First-principles data

| formula | space group | system | functional | result | experiment |
|---|---|---|---|---|---|
| Co2OCl2 | #70 | - | r2SCAN | ρ_calc 4.28 g/cm3; energy relative to competing phases 129 meV atom⁻¹; cohesive energy 3.94 eV/atom | - |
| Cs2HgSnTe4 | I-42m | - | r2SCAN | average volume per atom 41 Å³/atom | - |
| BeB2 | F-43m | - | diffusion Monte Carlo on cohesion (with LDA's fixed nodes) | DMC cohesive energy 5.10 eV/atom | - |
| Ba12Cr10O25(BO3)2 | #187 | - | r²SCAN+U | average volume per atom 15 Å³/atom | - |
| CoMnF4 | #65 | element: Mn | PBEsol+U+V | mean U_LR 5.72 eV; metal–ligand Hubbard ⟨V⟩ (LR) 1.02 eV; d-state share of the valence band edge calculated with PBEsol+U+V 52 % | - |
| YNi2Si2 | P4/nmm | - | r2SCAN | net spin moment 0.0 Bohr magnetons per atom | - |
| Zn3VSiN5 | P1 | - | r2SCAN | net spin moment 0.0 Bohr magnetons per atom | - |
| CrRuO4 | P21/c | - | r²SCAN+U | ΔE_f -1.7 eV/atom | - |
| Na2B4O7 | #5 | - | r2SCAN | calculated E_g 5.3 eV | - |
| ZnAlSbTe | Pmm2 | - | HSE06 | calculated E_g 2.0 eV | - |
| AlSb2S2Br5 | P-1 | - | r²SCAN+D4 | calculated E_g 2.2 eV | - |
| NbCrSi | #189 | - | r2SCAN | ρ_calc 6.53 g/cm3; cohesive energy 5.33 eV/atom; D(E_F) 0.48 per eV per atom | density = 6.6 g/cm³ (Fe2P type, direct density measurement) |
| Cs2LiGaP2 | #72 | - | HSE06 | calculated smallest valence-to-conduction band separation at the same k-point 2.06 eV | - |
| Zr2CBr2 | #166 | - | r²SCAN+rVV10 | ΔE_f -1.5 eV/atom | - |
| Cu2Si2S5 | #5 | - | HSEsol | net spin moment 0.0 Bohr magnetons per atom | - |
| NiCr2O4 | #109 | element: Ni | PBEsol+U+V | mean U_LR 7.96 eV; metal–ligand Hubbard ⟨V⟩ (LR) 1.13 eV; d-state share of the valence band edge calculated with PBEsol+U+V 29 % | - |
| Th2HfO6 | #164 | - | r2SCAN | average volume per atom 13 Å³/atom | - |
| Co2Zn2GaAl3 | C2/m | - | PBE | ΔE_f -0.3 eV/atom | - |
| Mn3SbN | P-4m2 | (001) surface | r2SCAN | E_surf 0.8 J/m² | - |
| K3AgCl6 | #14 | - | HSEsol | ΔE_f -1.3 eV/atom | - |
| ReCoOs2Ir4 | #129 | - | r2SCAN | average volume per atom 14 Å³/atom | - |
| NaMgSb | R-3m | - | optB86b-vdW | calculated smallest valence-to-conduction band separation at the same k-point 1.26 eV | - |
| ClF3 | #12 | - | HSE06 | calculated smallest valence-to-conduction band separation at the same k-point 4.32 eV | - |
| MgMn2B2 | #127 | - | r2SCAN | ΔE_f -0.1 eV/atom | - |